Calculated properties

crystal, symmetry, case, functional, remark, result
reaction SiH₃Cl* → SiH₂Cl* + H* on Si-terminated IrSi(011) (axes b < a < c) precovered with 10.2 F per nm², -, periodic surface cell of 1.57 square nanometres, r²SCAN+rVV10//rev-vdW-DF2, "the same calculation in rev-vdW-DF2 missed its lab check on clean surfaces' barriers; the surface itself rearranges; the layer rearranges into a lower form than its reference; an adsorbed state may be short-lived; it may split as it lands; the layer has a lower arrangement that the search missed; the saddle has no imaginary mode on a rigid slab; counts from the reactant's rearranged layer; the top may be too high, as its layer is in a higher form than the reactant's; the search may have missed a lower arrangement of the layer; may include a further rebuilding of the surface; DFT didn't follow the whole path", forward activation barrier from the adsorbed reactant 0.03 eV
"InGaZnO₄ (amorphous, low density, 5.53 g/cm³)", -, "O atom (bonded to 1 In, 1 Ga and 2 Zn; 3.74 Å from the defect) at an O vacancy with one H 2.7 Å away (charge -1; as H on metal; the missing O was bonded to 1 Ga and 2 Zn; the metals nearest to the vacant site are Ga at 1.4 Å, Zn at 1.8 Å, Ga at 2.9 Å, Zn at 3.4 Å and Ga at 3.7 Å)", r2SCAN meta-GGA, "such values missed their lab check; a learned potential made the glass; metals trap two of the electrons, and in HSE06 such forms are almost never as stable as charge +1", NQCC C_Q for ¹⁷O 2.73 MHz; quadrupole asymmetry parameter η 0.25
zinc-blende GaAs, -, "interstitial tantalum (Taᵢ), charge +1, spin 1, about C3v symmetry, nucleus: As with 4 Ga at 2.47 to 2.55 Å and 1 Ta at 2.83 Å, 2.83 Å from the atom with the most spin, mean of 3 alike", DD-PBE0 on HSE06 geometries, -, quadrupole coupling constant e²qQ/h of ⁷⁵As 18.2 MHz; Voronoi atomic spin population ρ 0.097 electrons
O vacancy near the interface of HfO2/SiO2 on Si(001) (model 2), -, "2.0 Å into the amorphous HfO₂ from interface 3, the second SiO₂/HfO₂ interface, bonded to 3 hafnium atoms", r2SCAN meta-GGA, one site in one model; one charge is only metastable; the defect moves or rebonds away from this site; a nearby site is lower; a lower state of another sort isn't counted; a lower structure may be missing; the same calculation in HSE06 missed its lab check, +2/+1 CTL with respect to the VBM of Si 2.66 eV
m-phase Hf₀.₅Zr₀.₅O₂ (P21/c) containing aluminum at 3.12% and phosphorus at 3.12% of all cations, -, "zero stress, one Hf₁₅Zr₁₅AlPO₆₄ special quasirandom structure (SQS)", DFT-LDA, not checked against measurements, average high-frequency dielectric constant ε∞ 5.01
diamond cubic Si, Fd-3m, "interstitial Si, net spin 1 μB at charge +1 and 0 μB at charge 0, in a metastable form at charge +1", r2SCAN meta-GGA, one charge is never the lowest (negative U); one vibration describes it poorly; such values missed their lab check, dimensionless Huang–Rhys coupling constant S for the defect relaxing in charge state +1 from its charge 0 geometry 20; effective vibrational energy ħΩ of the charge +1 state along the +1/0 configuration coordinate 32 meV; dimensionless Huang–Rhys coupling constant S for the defect relaxing in charge state 0 from its charge +1 geometry 6.8; effective vibrational energy ħΩ of the charge 0 state along the +1/0 configuration coordinate 20 meV
cubic Pd, Fm3̄m, Brᵢ diffusion, RPBE on rescaled r²SCAN geometries, "not checked against measurements; run without spin, though r2SCAN would give the crystal moments; the small cell strains the interstitial, raising its energy; the small cell strains the saddle, raising its energy; the barrier differs much at the rougher settings that chose the path", 3D migration energy barrier Em without zero-point correction 0.38 eV; Em for 3D diffusion (incl. r2SCAN ZPE) 0.37 eV
hexagonal Ru, P6₃/mmc, "Cl randomly substituted for Ru, N_defects/N_sites = 3.1/100", r²SCAN on PBEsol geometries, -, approximate percentage of the projected density of states at EF on Ru atoms 99 %; approximate percentage of the projected density of states at EF on Cl atoms 1 %
heavily doped AlSb (F-43m) with 3.12% substitution of Al by Zn ([Zn] = 5.4×10²⁰ cm⁻³), -, "periodic doping, neutral charge state, lattice vectors held at pristine r2SCAN+rVV10 values, SOC off", r2SCAN meta-GGA, not checked against measurements, E_VBM − EF 0.168 eV; conduction band edge energy measured from the Fermi level 1.601 eV
C adatom layer on the (100) face of iridium, -, periodic surface cell of 1.19 square nanometres, r²SCAN+rVV10//rev-vdW-DF2, "the surface itself rearranges; lies above a mixture of thinner and denser layers in rev-vdW-DF2; may be far too high, as forms that rebuild the surface were set aside", "ΔEf per adsorbate at 13.4 nm^-2 vs. CH₄(g) and H₂(g), mean 1.93 eV"
"F-covered α-cristobalite SiO₂(101), 4.9 F per nm²", -, "ligand transfer F* + WCl6 → Cl* + WFCl5, which hands Cl to a top Si atom (originally bonded to 3 O and 1 F), in-plane supercell area: 1.63 nm2", rev-vdW-DF2//r²SCAN+rVV10, r2SCAN+rVV10 missed its lab check on barriers, "forward activation barrier starting from the adsorbed reactant 1.86 eV; energy of the TS referenced to the separated reactants 1.51 eV; reverse barrier from the adsorbed products 1.58 eV; max_(i<j) (Ej − Ei) along the reaction path, including desorption 1.86 eV"
cubic AuAl₂, Fm3̄m, "substitutional sodium impurity at the gold site (Na_{Au}), element-rich limits at μi = μi(pure element) or where a vacancy formation energy reaches zero, other compounds neglected", RPBE on r²SCAN geometries, not checked against measurements, dissolution energy of Na from bulk Na (Au-rich) 4.25 eV; dissolution energy of Na from bulk Na (Al-rich) 3.00 eV
rutile (TiO₂), -, "substitutional gold impurity at the titanium site (Au_{Ti}), spin magnetic moments of 0 and 1 μB in charge states +1 and 0, respectively", HSE06 hybrid DFT, one charge is never the lowest (negative U); depends on the cell's size; the host also self-traps holes; a lower state was found; such energies were too low in their lab check, "vertical luminescence energy for valence-band hole capture, initial defect charge 0 0.69 eV; vertical photoionisation energy for hole release from charge state +1 2.83 eV"
Ta(110) clean surface, -, "reaction SiH2Cl2 → SiH2Cl* + Cl* (dissociative adsorption), 1.23 nm² simulation cell", r²SCAN+rVV10, other bonds change too, zero-point energy correction to the reaction energy from the separated reactants to the product -0.05 eV
pre-reaction complex of the gas-phase protolysis SiCl₂(OH)₂ + H₂O → SiCl(OH)₃ + HCl, -, in the singlet electronic state, ωB97M-V//ωB97X-D3(BJ), not checked against measurements, 298 K enthalpy referenced to the isolated reactants -30.1 kJ/mol
the reaction CH2N* → CH2* + N* on Al/Cu-terminated θ-CuAl2(101), -, -, rev-vdW-DF2, -, "length of the breaking C-N bond in the transition state 2.19 Å; absolute value of the transition-state imaginary frequency, frozen slab 481 cm-1; total net Bader charge of the adsorbed species in the TS geometry -2.69 e; E_ZPE(TS) − E_ZPE(IS) -0.12 eV"
near-interface W_Zn plus H in an a-Al₂O₃/a-InGaZn₄O₇ stack, -, "a-InGaZn₄O₇ side of interface 1, d = 6.9 Å", HISS, one site in one model; the glass itself may hold the carrier; not checked against measurements, "Et − Ev (+5/+4), a-InGaZn₄O₇ 2.75 eV"
Bi ad-cluster of 5 atoms on Pt(111), -, "lowest-energy isomer identified, without surface reaction", RPBE, "the same calculation in r2SCAN+rVV10 missed its lab check; a larger cell may hold a lower, longer shape", "energy released per atom when isolated adatoms aggregate into the cluster (positive if exothermic) -0.47 eV; binding energy of one atom to the rest of the adsorbed cluster, relative to an isolated adatom (positive if bound) -0.88 eV; average binding energy per atom of the supported cluster, free-atom reference (positive = bound) 3.38 eV; fragmentation energy into adsorbed clusters of 3 and 2 atoms -0.93 eV"
"Si nitride Si-N bond cleavage by OH⁻ (SiF₃-NHSiF₃ cluster, aqueous phase)", -, "plus 3 explicit H2O, etchant conc. 1 M, proceeding associatively", PBE0-D3(BJ)/SMD//B3LYP-D4, this method missed its lab check; ωB97M-V's Si-N barriers are far below those from measured etch rates, Gibbs free energy barrier at 25 °C (largest rise from the reactants or any preceding minimum) 80.5 kJ/mol; decadic logarithm of the Eyring–Polanyi rate per bond in s⁻¹ at 25 °C with etchant at 1 mol dm⁻³ -1.3
post-reaction complex of the ligand exchange Ti(CH₃)₂I₂ + Al(CH₃)₃ → Ti(CH₃)₃I + Al(CH₃)₂I in the gas phase, -, in the singlet electronic state, ωB97M-V//ωB97X-D3(BJ), not checked against measurements, 298 K enthalpy referenced to the isolated reactants -49.3 kJ/mol
"amorphous multicomponent oxide with In, Ga and Zn cations in a mole ratio of 10:1:1", -, "In atom (bonded to 5 O; to 6 O without the defect; 3.66 Å from the defect) at interstitial H (charge -1; as H on metal; nearest metals In at 1.8 Å, In at 2.8 Å, Zn at 2.9 Å, Ga at 3.2 Å and In at 3.2 Å)", r2SCAN meta-GGA, "such values missed their lab check, which had only other elements; a learned potential made the glass; usually not the lowest form at this charge; includes a lasting rearrangement of the glass", ¹¹⁵In C_Q -213 MHz; quadrupole asymmetry parameter η 0.69
electron-impact cracking of TiF₄(OH₂) gas to TiF₃(OH₂)⁺ + F + 2e⁻, -, -, CCSD(T)//ωB97X-D3(BJ), not checked against measurements; some of this molecule's thresholds have a large triples correction, thermochemical threshold at 0 K 13.01 eV
a shorted capacitor of polar (Pca21) ZrO2 (001) between Mo(110) electrodes, -, "8 cation planes thick, bcc Mo strained to fit the film, abrupt single-domain model, polarization counted from cubic fluorite", TASK on r²SCAN+rVV10 geometries, the same calculation in r2SCAN+rVV10 missed its lab check; includes any change in the interface's bonding, Φn(P away from electrode) − Φn(P toward electrode) 0.02 eV
a single Mn adatom on Au(111), -, -, transition-state theory on RPBE with r²SCAN+rVV10's prefactor, "the same calculation in r2SCAN+rVV10 missed its lab check on barriers; the prefactor is assumed, and may be tenfold off", Γex per path for adatom exchange with a surface atom at 25 °C 1.9e+07 s⁻¹; Γex per path for adatom exchange with a surface atom at 100 °C 2e+08 s⁻¹; Γex per path for adatom exchange with a surface atom at 250 °C 2.9e+09 s⁻¹; Γex per path for adatom exchange with a surface atom at 400 °C 1.3e+10 s⁻¹
reaction Si2Cl6* → 2 SiCl3* on Ni/Si-terminated NiSi(111) precovered with 1.9 Me-amd per nm², -, "1.54 nm² cell, Me-amd: N,N'-dimethylacetamidinate", r²SCAN+rVV10//rev-vdW-DF2, "the same calculation in rev-vdW-DF2 missed its lab check on clean surfaces' barriers; the search may have missed a lower arrangement of the layer; only an estimate, as no saddle converged", forward activation barrier from the adsorbed reactant 0.85 eV; TS energy vs. gas-phase reactant 0.13 eV
reaction of H₃O⁺(aq) with the low-k SiOCH model cluster Si(OH)₃-CH₃ that hydrolyzes the Si–C bond, -, "1 further explicit water, etchant at 1 mol/L, dissociative path", r²SCAN-D4/SMD//B3LYP-D4, "this method missed its lab check; no saddle was found, so a constrained structure stands in for it; with so few waters the separated reactants lie too high, so the etchant seems too reactive", "ΔG(TS3) vs. separated reactants (Si–O formation, H transfer, 25 °C) 145.5 kJ/mol"
pristine β-Si₃N₄(101̄0), -, "C atom (in C2H3O2; bonded to 3 H and C) of reacted acetic acid (split into C2H3O2 (on Si) and H (on N)), coverage 0.76 × 10¹⁴ cm⁻²", r²SCAN ΔSCF on r²SCAN+rVV10 geometries, not checked against measurements; other products may be lower, initial-state contribution to the C 1s core-level shift relative to C bonded to 3 H and C in gas-phase AcOH 2.11 eV
Mn diffusion along the bcc Mo Σ3[11̄0](111) STGB, -, -, r2SCAN meta-GGA, this method missed its lab check, energy difference between substitutional Mn and the most stable state of Mn there 0.00 eV; energy difference between the substitutional Mn–vacancy pair on Mo sites and the most stable state of Mn there 0.82 eV; excess energy of interstitial or interstitialcy Mn over the most favorable Mn state there 0.11 eV
corundum (Al₂O₃), -, "zinc–copper complex (Zn_{Al}–Cuᵢ), charge +1, spin 1/2, about C1 symmetry, nucleus: Zn with 6 O at 1.93 to 2.13 Å and 1 Cu at 2.18 Å, part of the defect, 2.18 Å from the atom with the most spin", HSE06 hybrid DFT, -, ⁶⁷Zn quadrupolar coupling constant CQ -2.50 MHz; η 0.43; Voronoi atomic spin population ρ -0.004 electrons; integrated s spin density inside the atomic PAW sphere -0.002 electrons; p-orbital spin population in the atom's PAW sphere -0.002 electrons
Rh growth on Rh(100) by thermal ALD with alternating Rh(cod)(acac) and B₂H₆ exposures, -, "doses: 10 Pa for 2 s then 100 Pa for 10 s, with 5 s purges, acac: acetylacetonate, cod: 1,5-cyclooctadiene", a mean-field microkinetic model on rev-vdW-DF2 (worse than guessing on published processes), "this model missed its lab check; the model has no sink for the precursor's carbon, so any that stays limits growth; saturation is unsure, as dense layers rebuild the surface; no growth of Rh, with solid B favoured; that may be false, as this functional puts deposition too far uphill", net Rh loading per cycle at T = 100 °C 0.00 atoms/nm²; net Rh loading per cycle at T = 200 °C 0.00 atoms/nm²; net Rh loading per cycle at T = 300 °C 0.00 atoms/nm²; net Rh loading per cycle at T = 400 °C 0.00 atoms/nm²
amorphous In-Zn oxide (In:Zn = 1:1), -, nearest metal to an H on metal at interstitial H (charge -1), LAK on r²SCAN geometries, such values missed their lab check; a learned potential made the glass; some sites may ionize in a larger cell; some sites include a lasting rearrangement of the glass; most sites probably have a lower form, "magnitude of the ⁶⁷Zn quadrupole coupling constant C_Q, averaged over 18 sites where the metal is Zn 17.1 MHz; minimum magnitude of the ⁶⁷Zn quadrupolar coupling constant C_Q over 18 sites where that atom is Zn 8.8 MHz; maximum magnitude of the ⁶⁷Zn quadrupolar coupling constant C_Q over 18 sites where that atom is Zn 35.4 MHz; ⁶⁷Zn NQCC (C_Q) magnitude scatter (1σ, N = 18 Zn sites) 6.3 MHz; site-averaged ⁶⁷Zn quadrupolar coupling magnitude abs(C_Q) over 14 sites bonded to 3 O and 1 H 17.6 MHz; site-averaged ⁶⁷Zn quadrupolar coupling magnitude abs(C_Q) over 4 sites bonded to 4 O and 1 H 15.4 MHz"
bimolecular gas-phase abstraction step NH₂ + Ta(CH₃)₃Cl₂ → NH₃ + Ta(CH₂)(CH₃)₂Cl₂, -, -, ωB97M-V//ωB97X-D3(BJ), -, Eckart tunnelling factor κ at 100 °C for the highest TS 2.3; Eckart tunnelling factor κ at 200 °C for the highest TS 1.7; Eckart tunnelling factor κ at 300 °C for the highest TS 1.4; Eckart tunnelling factor κ at 400 °C for the highest TS 1.3